DFT results

1. monoclinic Zr3Ta2C5 in C2/m, #12, Ti_Zr (site 2 of 2), 1 of 9 replaced: r2SCAN+SOC (remark: doubtful: it includes the strain energy of another functional's geometry) substitution energy 0.36 eV
2. tetragonal SrF2 in I4/mmm, #139, Pb_Sr, 1-in-8 doping, with -2.25% equibiaxial strain parallel to (001): PET-OMat-S+D3(BJ) (machine-learned potential) substitution energy 4.80 eV
3. cubic Nb6SnPb in Pm-3, #200, Zn_Sn, 1 of 4 replaced: PBEsol substitution energy 1.25 eV
4. MoNbTe4 in P-6m2, Al substituting for Mo, 1 in 4: PET-MAD-S 1.6 (machine-learned potential) (remark: doubtful: it includes the strain energy of another functional's geometry) substitution energy 1.52 eV
5. chalcopyrite CuInS2 in I-42d, Mn substituting for Cu, 1 in 8: PET-OMat-S (machine-learned potential) substitution energy 0.09 eV
6. rhombohedral Ru2Pt in R32, #155, Au_Ru (next to 6 Pt and 6 Ru), 1 of 16 replaced: LDA (remark: doubtful: it includes the strain energy of another functional's geometry) substitution energy 1.28 eV
7. monoclinic Ga5P2As3 in Cm, #8, Se_As (site 2 of 3), 1 of 9 replaced: r²SCAN (remark: doubtful: it includes the strain energy of another functional's geometry) substitution energy 0.64 eV
8. rhombohedral Li4Au2GaPb in R3m, #160, Sn_Pb, 1 of 4 replaced: SevenNet-0 (machine-learned potential) substitution energy -0.52 eV
9. tetragonal GeSiO4 in P-421m, #113, Ga_Ge, 1 of 4 replaced: WC (remark: doubtful: it includes the strain energy of another functional's geometry) substitution energy 1.09 eV
10. WTe2, Nb substituting for W in a sheet, 1 in 12: PBE (remark: doubtful: it includes the strain energy of another functional's geometry) substitution energy -1.37 eV
11. chalcopyrite MgSiAs2 in I-42d, #122, S_As, 1 of 16 replaced: LDA (remark: doubtful: it includes the strain energy of another functional's geometry) substitution energy -0.16 eV
12. cubic La2O3, Y_La (site 2 of 2), 1 of 16 replaced: AM05 (remark: doubtful: it includes the strain energy of another functional's geometry) substitution energy -0.25 eV
13. Si-XII, Ga_Si (site 1 of 2), 1 of 32 replaced: PET-OMat-S (machine-learned potential) substitution energy 0.46 eV
14. tetragonal BVS4 in I-4, #82, Mo_V, 1 of 5 replaced: PET-OMat-S (machine-learned potential) substitution energy 0.63 eV
15. Ba2SrZr2SnO9 in Cmmm, N substituting for O (site 2 of 4), 1 in 18: PBE substitution energy 5.19 eV
16. orthorhombic ZrTiSi2 in Pmn21, #31, Ge_Si (next to 2 Si, 4 Ti and 3 Zr), 1 of 16 replaced: PBEsol substitution energy 0.32 eV
17. monoclinic Hf3CN2 in P2/m, #10, H_N (site 1 of 3), 1 of 8 replaced: rSCAN (remark: doubtful: it includes the strain energy of another functional's geometry) substitution energy 3.19 eV
18. orthorhombic Ba3HfTi2O9 in Cmm2, #35, P_O (next to 2 Hf), 1 of 18 replaced: PBEsol substitution energy 7.98 eV
19. rhombohedral InGaAl3N5 in R3m, #160, Hg_In, 1 of 4 replaced: SevenNet-0 (machine-learned potential) substitution energy 2.81 eV
20. monoclinic Ga2InBAs4 in Pm, #6, Sn_Ga (site 1 of 2), 1 of 8 replaced: PBEsol substitution energy 0.83 eV
21. tetragonal YSc2InN4 in I-4m2, #119, Zr_Y, 1 of 4 replaced: r²SCAN (remark: doubtful: it includes the strain energy of another functional's geometry) substitution energy -0.14 eV
22. trigonal SiC in P3m1, #156, N_C (site 4 of 5), 1 of 20 replaced: PBE (remark: doubtful: it includes the strain energy of another functional's geometry) substitution energy -0.01 eV
23. trigonal Mo4SSe3Te4 in P3m1, #156, Br_Te (site 4 of 4), 1 of 12 replaced: LDA (remark: doubtful: it includes the strain energy of another functional's geometry) substitution energy 0.17 eV
24. trigonal CSi3 in P3m1, #156, As_C (site 1 of 2), 1 of 8 replaced: LDA (remark: doubtful: it includes the strain energy of another functional's geometry) substitution energy 0.15 eV
25. trigonal W2S3Se in P3m1, #156, P_S (site 3 of 3), 1 of 12 replaced: LDA (remark: doubtful: it includes the strain energy of another functional's geometry) substitution energy 1.81 eV
26. orthorhombic Li3PS4 in Fmm2, #42, Si_P, at a (110) biaxial strain of -0.75% (ordered structure's axes), site fraction 1/4: PBE substitution energy 0.08 eV
27. InP, As_P, 1 of 16 replaced: PBE substitution energy 0.05 eV
28. trigonal Ti2SSe3 in P3m1, #156, Sc_Ti (next to 6 Se), 1 of 8 replaced: PBE+D3(BJ) substitution energy -0.05 eV
29. InN, Mg_In, 1 of 18 replaced: LDA (remark: doubtful: it includes the strain energy of another functional's geometry) substitution energy 0.03 eV
30. scheelite HfGeO4, In_Ge, 1 of 4 replaced: LDA (remark: doubtful: it includes the strain energy of another functional's geometry) substitution energy 2.77 eV
31. WO3 in Cmcm, V substituting for W, 1 in 8: r²SCAN (remark: doubtful: it includes the strain energy of another functional's geometry) substitution energy 1.96 eV
32. trigonal In4GaAlAs6 in P3m1, #156, Si_In (site 3 of 4), 1 of 12 replaced: PBEsol (remark: doubtful: it includes the strain energy of another functional's geometry) substitution energy 0.72 eV